Calculated properties

the conversion of adsorbed CH$_3$OH to adsorbed CH$_3$O plus adsorbed hydrogen on Ru(10$\bar{1}$5) covered beforehand by 0.6 p-cymene per nm² (1.69 nm² cell, cymene: p-cymene) was studied in harmonic transition-state theory on rev-vdW-DF2 (remark: this method missed its lab check on clean surfaces' barriers; the search may have missed a lower arrangement of the layer; any barrier to entering the layer is left out), where its log10(reaction probability per collision from the gas) at 300 °C, site blocking by the layer ignored equals 0.0.